Simulation summary

When CrPt$_4$ (P$\bar{1}$, No. 2) is calculated with DFT-r2SCAN, the net magnetic moment μ is 0.00 Bohr magnetons per atom.